First-principles data

Crystal	Symmetry	Case	Functional	Remark	Result
Y3Zn2Al	#123	-	rev-vdW-DF2	-	average DOS within approximately ±0.2 eV of the Fermi level 0.868 states/eV per atom
TaCr2Mn	#216	under biaxial strain of +2.4% in the (111) plane, other dimensions fixed	LDA	-	average DOS within approximately ±0.2 eV of the Fermi level 0.759 states/eV per atom; average band velocity magnitude at EF 2.267 10⁵ m/s
Mn2FeSi	#216	-	r²SCAN	not the ground state; doubtful: the run may have ended in a false, metastable or unconverged electronic or spin state	average DOS within approximately ±0.2 eV of the Fermi level 0.466 states/eV per atom; average band velocity magnitude at EF 4.119 10⁵ m/s; spin polarization around the Fermi energy 32.20 %; largest local magnetic moment (spin contribution) 3.321 μ_B
WPt2	#71	-	HISS	-	average DOS within approximately ±0.2 eV of the Fermi level 0.396 states/eV per atom; average band velocity magnitude at EF 7.333 10⁵ m/s
TiFeNiAl	#216	-	WC	-	average DOS within approximately ±0.2 eV of the Fermi level 0.775 states/eV per atom; average band velocity magnitude at EF 2.694 10⁵ m/s; spin polarization around the Fermi energy 3.64 %; largest local magnetic moment (spin contribution) 0.362 μ_B
AgCu2AsTe4	I-42m	-	PBEsol+U	-	average DOS within approximately ±0.2 eV of the Fermi level 0.213 states/eV per atom
ScZrAuZn	P4mm	-	WC	-	average DOS within approximately ±0.2 eV of the Fermi level 0.986 states/eV per atom; average band velocity magnitude at EF 2.343 10⁵ m/s
IrCoAl2	#225	in the IrRhAl2 lattice	PBEsol+SOC	-	average DOS within approximately ±0.2 eV of the Fermi level 0.448 states/eV per atom; largest local magnetic moment (spin contribution) 0.207 μ_B; largest magnitude of the atomic orbital moment μL 0.003 μ_B
SrAu2Cd	#166	in the SrAu2In lattice	GGA-PBEsol	-	average DOS within approximately ±0.2 eV of the Fermi level 0.393 states/eV per atom; average band velocity magnitude at EF 8.553 10⁵ m/s; polarization-averaged intraband plasma energy 5.938 eV; basal-plane Drude plasma energy ħω_p 6.764 eV; directionally averaged resistivity–mean free path product 13.88 10⁻¹⁶ Ω m²; ρλ perpendicular to the c-axis 11.08 10⁻¹⁶ Ω m²
Sr2Fe3O5	#65	in the Sr2Cu3O5 lattice	GGA-PBEsol	-	average DOS within approximately ±0.2 eV of the Fermi level 0.619 states/eV per atom; spin polarization around the Fermi energy -61.02 %; largest local magnetic moment (spin contribution) 2.869 μ_B
ScTiInAl	#139	-	r2SCAN+SOC	-	average DOS within approximately ±0.2 eV of the Fermi level 0.410 states/eV per atom; largest local magnetic moment (spin contribution) 1.109 μ_B; largest magnitude of the atomic orbital moment μL 0.017 μ_B
MoAl4	#87	in the CoAl4 lattice	vdW-DF2	-	average DOS within approximately ±0.2 eV of the Fermi level 0.615 states/eV per atom
ZrV2CuN	P4/mmm	-	HSE06	-	average DOS within approximately ±0.2 eV of the Fermi level 0.400 states/eV per atom; c11 255.4 GPa; c12 317.2 GPa; c13 65.78 GPa; c33 423.0 GPa; c44 35.69 GPa
TiNbPtAl5	#25	-	GGA-PBEsol	-	average DOS within approximately ±0.2 eV of the Fermi level 0.492 states/eV per atom; Voigt–Reuss–Hill shear modulus 84.51 GPa; VRH Young's modulus 210.3 GPa; Poisson's ratio νH in the Hill approximation 0.244; longitudinal wave velocity of the polycrystalline aggregate 6.290 km/s; polycrystalline shear wave velocity 3.659 km/s
Ir5Au	#123	-	r²SCAN	-	average DOS within approximately ±0.2 eV of the Fermi level 0.880 states/eV per atom
V2Pd	P4/nmm	at 2 GPa	MS-B86bl	-	average DOS within approximately ±0.2 eV of the Fermi level 0.935 states/eV per atom